Calculated properties

r²SCAN gives LiGeTaWO8 (space group P-421m) a shear modulus of 79 GPa and a Young's modulus of 197 GPa.
r²SCAN predicts that NdCuO₃ (space group #57) has a shear modulus of 62 GPa and a Young's modulus of 161 GPa.
r²SCAN predicts that PdHfTi₂S₆ (space group #8) has a shear modulus of 30 GPa and a Young's modulus of 76 GPa.
r²SCAN predicts that Na₃TlLa₃YSe₈ (space group #166) has a shear modulus of 22 GPa and a Young's modulus of 55 GPa.
r²SCAN+rVV10 gives zinc-blende iron monocarbide a shear modulus of 77 GPa and a Young's modulus of 211 GPa.
r²SCAN gives LiZn2Al2AsS4 (space group C2) a shear modulus of 32 GPa and a Young's modulus of 82 GPa.
r²SCAN predicts that diphosphorus trioxide (space group #14) has a shear modulus of 9 GPa and a Young's modulus of 23 GPa.
r²SCAN+rVV10 predicts that La₂MgSnO₆ (space group #14) has a shear modulus of 80 GPa and a Young's modulus of 204 GPa.